First-principles data

## HfZn2Si [P4/mmm]
r2SCAN+D3(BJ)-ATM results
ρ0λ within the basal plane: 11.72 10⁻¹⁶ Ω m²
(ρλ)_c: 16.08 10⁻¹⁶ Ω m²